First-principles data

Calculations on Ag3Zn4Al4 (space group P-1) with PET-OMAD-S (machine-learned potential) yield a wavenumber of the lowest-lying optical phonon at the Brillouin zone centre (negative if imaginary) of 74.80 cm⁻¹.

Calculations on a Sn_Ag center in hcp metallic silver (space group P63/mmc) (1 in 36) with optB88-vdW (remark: doubtful) yield a near-Fermi-level density of states (DOS, window half-width ≈ 0.4 eV) of 0.265 states/eV per atom.

Calculations on Ti2IrCo2NiAl2 (space group P-4m2) with PBEsol yield a net spin moment of 0.10 μB/atom.

With r2SCAN, we obtain for Sc2FeCo3 (space group P63/mmc) a net spin moment of 0.94 μB/atom.

With r2SCAN, we obtain for YScTe (space group P4/nmm) a unit-cell parameter a of 4.244 angstrom and a lattice constant c of 8.356 angstrom.

With HSE12, we obtain for a (001)-oriented FeSeS surface (space group P213) (5.5 Å film) an E_vac − E_CBM of 3.02 eV.

With HSE06, we obtain for Ti2GeN (space group P63/mmc) an elastic stiffness coefficient c33 of 333.6 GPa, an elastic stiffness coefficient c44 of 129.8 GPa and a Poisson's ratio from the Hill-averaged bulk and shear moduli of 0.278.

With r2SCAN, we obtain for a (10-10)-oriented Cs4BeP2 surface (space group R-3m) (5.2 Å film) a valence band maximum below the vacuum level of 1.21 eV.

Calculations on TaTi15N8 (space group Imm2) with r2SCAN yield a near-Fermi-level density of states (DOS, window half-width ≈ 0.4 eV) of 0.459 states/eV per atom.

Calculations on La substituting for Y in Y2HfN3 (space group I4/mmm) (1 in 10) with PET-OMat-S (machine-learned potential) yield a substitution energy of 1.53 eV.

Calculations on a (100)-oriented marcasite-type ruthenium dinitride surface (8.1 Å film) with HSEsol+SOC yield a near-Fermi-level density of states (DOS, window half-width ≈ 0.2 eV) of 0.288 states/eV per atom.

With PBEsol+D3(BJ), we obtain for Ba4SbBr5 (space group C2/m) a theoretical E_gap of 1.70 eV.